First-principles data

When the etch step (*Ge)2GeI2 + I(g) → (*Ge)GeI3 + *Ge• (I• breaking the Ge-Ge back bond; once the site has reacted with 1 HI) on mono-H-terminated Ge(100)-(2×1) (one H bonded to each dimer atom) (1.28 nm² cell) is calculated with rev-vdW-DF2//r2SCAN+rVV10 (remark: not checked against measurements; without the halogen atom's spin-orbit coupling), the adsorption energy before reaction (negative if bound) is -0.74 eV and the reaction energy relative to the separated reactants is -1.02 eV.
We ran HSE06-D3(BJ)//r2SCAN+rVV10 on the etch step (*O)3SiF + H2O(g) → (*O)2SiF(OH) + *OH (H2O breaking the Si-O back bond; once the site has reacted with 1 HF) on clean α-quartz SiO₂(0001) with siloxane-bridge termination (1.44 nm² cell) (remark: not checked against measurements) and found that its reactant adsorption energy (negative if bound) is -0.25 eV, its product energy relative to the separated reactants is 0.17 eV and its reaction energy from separated reactants to product at the most favorable site found is 0.06 eV.
When the reaction Si-N-H* + WF6 → Si-N-WF5* + HF (next cycle's ligand exchange; following N-H* + SiCl4 → N-SiCl3* + HCl and then N-SiCl3* + NH3 → N-SiCl2(NH2)* + HCl and then N-SiCl2(NH2)* + NH3 → N-SiCl(NH2)2* + HCl and then N-SiCl(NH2)2* + NH3 → N-Si(NH2)3* + HCl; the grafted Si is bonded to one NH of the surface) on β-Si₃N₄(0001) with respective NH₂ and NH surface densities of 6.0 and 6.0 nm⁻² (1.50 nm² cell) is calculated with r2SCAN+rVV10 (remark: not checked against measurements), the reactant adsorption energy (negative if bound) is -1.21 eV, the net energy change from isolated reactants to isolated products is 0.03 eV, the reaction energy ΔE_r before product desorption, referenced to the separated reactants is -0.50 eV and the ΔE for desorption of the volatile product is 0.52 eV.
When the reaction Si-H* + AlMe3 → Si-AlMe2* + CH4 (ligand exchange on a hydrogen-ended surface) on Si(110) slab whose topmost Si atoms each carry one H (1.25 nm² cell) is calculated with rev-vdW-DF2//r2SCAN+rVV10 (remark: not checked against measurements), the reactant adsorption energy (negative if bound) is -0.47 eV, the net energy change from isolated reactants to isolated products is -0.67 eV, the reaction energy ΔE_r before product desorption, referenced to the separated reactants is -0.83 eV and the ΔE for desorption of the volatile product is 0.15 eV.
We ran ωB97M-V//r2SCAN+rVV10 on the ligand transfer F* + AlCl(CH3)2 → CH3* + AlFCl(CH3), which hands CH3 to a top Mg atom (originally bonded to 5 F) on (110)-oriented MgF₂ surface (1.58 nm² cell) (remark: not checked against measurements) and found that its adsorption energy before reaction (negative if bound) is -1.92 eV, its ΔE from separated reactants to adsorbed products, prior to desorption is -0.69 eV and its ΔE_rxn (separated reactants → separated products, lowest-energy surface configuration found) is 1.54 eV.
We ran r2SCAN+rVV10 on the etch step *Ti + *OH + HCl(g) → *Ti-Cl + H2O(g) (HCl turning OH into H2O; once the site has reacted with 1 HCl) on bare anatase TiO₂(001) surface (1.28 nm² cell) (remark: not checked against measurements; the surface is metastable, as it has a lower form) and found that its adsorption energy before reaction (negative if bound) is -0.38 eV.
When the reaction O-Ta(NtBu)(NEt2)2* + H2O → O-Ta(NtBu)(NEt2)(OH)* + HNEt2 (co-reactant's ligand exchange; following O-H* + Ta(NtBu)(NEt2)3 → O-Ta(NtBu)(NEt2)2* + HNEt2; the grafted Ta is bonded to two O of the surface) on hydroxylated monoclinic HfO2(-111), with 2.3 terminal OH and 2.3 bridging OH per nm² (1.31 nm² cell) is calculated with ωB97M-V//r2SCAN+rVV10 (remark: not checked against measurements), the adsorption energy before reaction (negative if bound) is -1.26 eV, the E(separated products) − E(separated reactants) is -0.71 eV, the energy of reaction from isolated reactants to isolated products, at the best site identified is -0.90 eV, the energy of the adsorbed products relative to the separated reactants, before desorption is -1.15 eV and the energy cost of desorbing the gaseous product from the surface is 0.45 eV.